Simulation summary

monoclinic hafnia, Rh replacing Hf (Rh(Hf)), charge -2, spin 1/2, about C1 symmetry, nucleus: O with 3 Hf at 2.08 to 2.14 Å, 2.54 Å from the atom with the most spin | DD-PBE0 on HSE06 geometries | isotropic ¹⁷O hyperfine coupling a -37.8 MHz | axial ¹⁷O hyperfine coupling b (A∥ = a + 2b) -4.82 MHz | net spin on the atom (in its Voronoi cell) 0.039 electrons
theta-aluminum oxide, Si replacing Al adjacent to Ga replacing Al (Si(Al)–Ga(Al)), charge 0, spin 1/2, on the Al site with 4 O at a mean 1.77 Å and the Al site with 4 O at a mean 1.77 Å, about C1 symmetry, nucleus: O with 1 Si at 1.66 Å, 1 Al at 1.80 Å and 1 Ga at 1.95 Å, 1.66 Å from the atom with the most spin | DFT-HSE06 (remark: this charge is never the stable one) | isotropic ¹⁷O hyperfine coupling a -210 MHz | axial ¹⁷O hyperfine coupling b (A∥ = a + 2b) -20.6 MHz | quadrupole coupling eQVzz/h of ¹⁷O 4.24 MHz | field-gradient asymmetry η 0.55 | net spin on the atom (in its Voronoi cell) 0.134 electrons | net s spin on the atom (in its PAW sphere) 0.022 electrons